Formula & Symmetry & Method & Result \\
\hline
Fe14CoNi & Cmmm & r2SCAN meta-GGA & maximum ρλ over the transport axes 11.3 ×10⁻¹⁶ Ω m²; spin polarization of the current 65 % \\
Y2Sc2Si2N & I4/mmm & r2SCAN meta-GGA & maximum ρλ over the transport axes 34.5 ×10⁻¹⁶ Ω m²; spin polarization of the current 53 % \\
Y2Pt & Cmc21 & r2SCAN meta-GGA & maximum ρλ over the transport axes 38.7 ×10⁻¹⁶ Ω m² \\
Ti3NbO8 & P2/m, #10 & r2SCAN+U & maximum ρλ over the transport axes 61.0 ×10⁻¹⁶ Ω m²; spin polarization of the current 44 % \\
KAu3In4 & P4/mmm, #123 & r2SCAN meta-GGA & maximum ρλ over the transport axes 23.6 ×10⁻¹⁶ Ω m² \\
RhBi4Te & C2/c & r2SCAN+rVV10 & maximum ρλ over the transport axes 66.4 ×10⁻¹⁶ Ω m² \\
Sc2Cu2Ga & P4/mbm & r2SCAN meta-GGA & maximum ρλ over the transport axes 16.1 ×10⁻¹⁶ Ω m² \\
RuIr3Cu2B3 & Amm2, #38 & r2SCAN meta-GGA & maximum ρλ over the transport axes 45.3 ×10⁻¹⁶ Ω m²; spin polarization of the current 5 % \\
La3Zn2Si4 & C2/m, #12 & r2SCAN meta-GGA & maximum ρλ over the transport axes 35.5 ×10⁻¹⁶ Ω m² \\
HfCuGa5 & P4/mmm, #123 & r2SCAN meta-GGA & maximum ρλ over the transport axes 12.9 ×10⁻¹⁶ Ω m² \\
Ti3Zn2Al4 & C2/m, #12 & r2SCAN meta-GGA & maximum ρλ over the transport axes 45.7 ×10⁻¹⁶ Ω m² \\
Pd2AsSe & P21/c, #14 & r2SCAN meta-GGA & maximum ρλ over the transport axes 33.9 ×10⁻¹⁶ Ω m² \\
NbPd2Au6 & C2/m & r2SCAN meta-GGA & maximum ρλ over the transport axes 20.2 ×10⁻¹⁶ Ω m² \\
MgPd2Al2 & P4/mbm, #127 & r2SCAN meta-GGA & maximum ρλ over the transport axes 19.0 ×10⁻¹⁶ Ω m² \\
SmPd2Si & Pnma, #62 & r2SCAN meta-GGA & maximum ρλ over the transport axes 55.4 ×10⁻¹⁶ Ω m² \\
YPdAuSi2 & I-4m2, #119 & r2SCAN meta-GGA & maximum ρλ over the transport axes 16.7 ×10⁻¹⁶ Ω m² \\
LaIr2Ge2 & I4/mmm, #139 & r2SCAN meta-GGA & maximum ρλ over the transport axes 30.7 ×10⁻¹⁶ Ω m² \\
La2Pt4AuSb3 & P-4m2 & r2SCAN meta-GGA & maximum ρλ over the transport axes 60.2 ×10⁻¹⁶ Ω m² \\
V6IrGa & Amm2 & r2SCAN meta-GGA & maximum ρλ over the transport axes 37.5 ×10⁻¹⁶ Ω m² \\
Pt7BiSb2 & I4/mmm & r2SCAN meta-GGA & maximum ρλ over the transport axes 28.3 ×10⁻¹⁶ Ω m² \\
Sc3Fe4Si4 & Immm, #71 & r2SCAN meta-GGA & maximum ρλ over the transport axes 33.7 ×10⁻¹⁶ Ω m² \\
Ti2Rh2Zn & Immm & r2SCAN meta-GGA & maximum ρλ over the transport axes 15.6 ×10⁻¹⁶ Ω m² \\
ZrTiIn2 & P4/mmm, #123 & r2SCAN meta-GGA & maximum ρλ over the transport axes 36.3 ×10⁻¹⁶ Ω m²; spin polarization of the current -24 % \\
LaAgAu2Al2 & P-3m1, #164 & r2SCAN meta-GGA & maximum ρλ over the transport axes 31.9 ×10⁻¹⁶ Ω m² \\
TaVMn2Ir2Al2 & P-4m2 & r2SCAN meta-GGA & maximum ρλ over the transport axes 354 ×10⁻¹⁶ Ω m² \\
Nb2VW3Mo6 & Immm, #71 & r2SCAN meta-GGA & maximum ρλ over the transport axes 10.5 ×10⁻¹⁶ Ω m² \\
Ba2LaZn6 & P6/mmm & r2SCAN meta-GGA & maximum ρλ over the transport axes 16.6 ×10⁻¹⁶ Ω m² \\
Ti2WPd & P4/mmm, #123 & r2SCAN meta-GGA & maximum ρλ over the transport axes 13.0 ×10⁻¹⁶ Ω m² \\
Ni2PdSn4 & R-3m, #166 & r2SCAN meta-GGA & maximum ρλ over the transport axes 25.5 ×10⁻¹⁶ Ω m² \\
ScAgAu2Zn2 & P-3m1, #164 & r2SCAN meta-GGA & maximum ρλ over the transport axes 13.8 ×10⁻¹⁶ Ω m² \\
BaMg2PtAg & I4mm, #107 & r2SCAN meta-GGA & maximum ρλ over the transport axes 17.4 ×10⁻¹⁶ Ω m² \\
CaYPt2Ga2 & P-3m1 & r2SCAN meta-GGA & maximum ρλ over the transport axes 19.8 ×10⁻¹⁶ Ω m² \\